DFT (r2SCAN) run on RbV3O8 in P21/m finished: B/G = 1.87, longitudinal elastic wave velocity (vl) = 3.86 km/s, S-wave velocity VS = 2.16 km/s, Debye sound velocity vD = 2.40 km/s, θ_Debye = 298 K, minimum lattice thermal conductivity κ_min = 0.79 W/(m·K)
DFT (r2SCAN) run on Y₃IrAg₂In₃ in P6̄2m, #189 finished: Y 4d PDOS at EF (states/eV/Y atom) = 0.94, Ir 5d PDOS at EF (states/eV/Ir atom) = 0.58, Ag 4d PDOS at EF (states/eV/Ag atom) = 0.052, In 5s PDOS at EF (states/eV/In atom) = 0.021, In 5p PDOS at EF (states/eV/In atom) = 0.67
r2SCAN+rVV10 shifted to the HSE06 gap run on UOI in C2/m finished: n(0) = 2.35, high-frequency dielectric constant = 5.51, real refractive index (589 nm) = 2.89, long-wavelength refractive-index anisotropy = 0.132, optical birefringence at 589 nm = 0.606, photon energy hν at the 1 per micron onset of direct absorption = 2.03 eV
DFT (r2SCAN) run on CuTi₄N₂S in P6̄m2, #187 finished: ρλ product along the least favorable axis = 21.7 ×10⁻¹⁶ Ω m²
DFT (r2SCAN) run on Hf₂VFeAl₂ in Amm2, #38 finished: nearest-neighbour spacing d(V–V) = 2.42 Å, shortest V–Fe distance = 2.47 Å, shortest Fe–Al distance = 2.50 Å, shortest Hf–Al distance = 2.99 Å, shortest Hf–V distance = 2.99 Å
r2SCAN+U run on V₃Mo(PO₄)₆ in P1, #1 finished: average spin moment ms per Mo site including the moments it induces = 2 μB
DFT (r2SCAN) run on Sc2CuZn16 in R3m (remark: metallic, and in good metals electrons carry most of the heat) finished: B/G = 1.80, longitudinal elastic wave velocity (vl) = 4.96 km/s, S-wave velocity VS = 2.80 km/s, Debye sound velocity vD = 3.12 km/s, θ_Debye = 378 K, minimum lattice thermal conductivity κ_min = 0.98 W/(m·K)
r2SCAN+rVV10 run on C10H14Cu2I2N4Se2 in P21/c finished: elastic stiffness C44 = 11.2 GPa, elastic stiffness C55 = 11.4 GPa, elastic stiffness C66 = 11.2 GPa, elastic stiffness C15 = 6.5 GPa, elastic stiffness C25 = 0.8 GPa, elastic stiffness C35 = -0.3 GPa